DFT results

Calculations on a Mo atom occupying an Al lattice site in InAlP2 (#115) with r²SCAN (remark: the spin is unsure) yield a number of unpaired electrons in the +1 charge state of 2, a number of unpaired electrons in the -1 charge state of 0.0 and a Mo local moment for q = +1 (PAW sphere) of 1.56 μ_B.